HSE predicts that tetragonal Na2AgPS4 [No. 82] (same cell size and shape as Na2AgAsS4) has an average nearest-neighbor distance of 2.347 Å and a ⟨d⟩ from the P site to its 4 NNs of 2.050 Å. GGA-PBEsol predicts that orthorhombic SrCuMn2F8 [No. 65] has a volume per atom of 14 A^3/atom. WC gives rhombohedral Zr2AuGa3 [No. 166] a density of states within about 0.2 eV of the Fermi energy of 0.525 states/eV per atom. BEEF-vdW predicts that HgZnSSe [P63mc] has a lowest zone-centre optic mode frequency (negative when imaginary) of 22.93 cm-1. GGA-PBEsol predicts that monoclinic Cd3Hg2Se2Te3 [No. 8] (biaxially strained by +1.6% in the (001) plane, cell otherwise fixed) (remark: doubtful: it relaxed to a cell whose proportions differ from the given one's by over 8%) has a strain energy Es of 4.680 meV per atom and a half-trace of the in-plane stress tensor (compression negative) of 1.540 GPa. HSE06@PBE predicts that W3MoO12 [Pmmm] (+1.6% biaxial strain in the (010) plane) has a computed smallest direct gap of 1.976 eV. r²SCAN gives Ca2Ir4InSi3 [P-4m2] a volume per atom of 18 A^3/atom. r2SCAN-L predicts that trigonal HfZr2Mn3 [No. 164] (spin polarization neglected) (remark: doubtful: the average over energy may be far from the value at the Fermi level itself, and can even change the other way) has a density of states within about 0.4 eV of the Fermi energy of 1.525 states/eV per atom. GGA-PBEsol gives orthorhombic Ca2CdPSb [No. 36] (under uniaxial strain of -1% in the [100] direction) a harmonic average of the effective mass of holes over crystal directions of 0.398 m₀, a strain energy Es of 0.736 meV per atom and a σ (uniaxial, tension positive) of -0.849 GPa. r²SCAN predicts that cubic Mn3Se4 [No. 227] has a density of states within about 0.4 eV of the Fermi energy of 0.425 states/eV per atom, a degree of spin polarisation around EF of 77.78 %, a Hill-averaged shear modulus GH of 12.75 GPa, a polycrystalline Young's modulus (Hill) of 35.71 GPa, an elastic stiffness c11 of 65.04 GPa and an elastic stiffness c12 of 57.31 GPa. MEAM (force field) gives tetragonal MnNi5Fe2 [No. 139] (biaxially strained by -3% in the (001) plane, cell otherwise fixed) a strain energy Es of 28.57 meV per atom and a half-trace of the in-plane stress tensor (compression negative) of -14.44 GPa. HISS gives MgLaAu2Zn2 [C2/m] a volume per atom of 21 A^3/atom.